Formula  System  Functional  Remark  Hirshfeld spin moment of Ta [μ_B]  M_tot [μ_B]
one Ta atom on free-standing monolayer 1T-HfS2 with one S vacancy in the upper face  where it lands from below  r2SCAN+rVV10  the spin state depends on the k-mesh  0.12  1
single Ta atom on unsupported 1H-phase WSe2 monolayer with one W atom removed  where it lands from above  r2SCAN+rVV10  the spin state depends on the k-mesh  0.06  1